Calculated properties

crystal, space group, case, method, calculated smallest direct gap [eV]
CeSnO4, #123, "-4.5% equibiaxial strain in (001), other strain components zero", r2SCAN, 2.008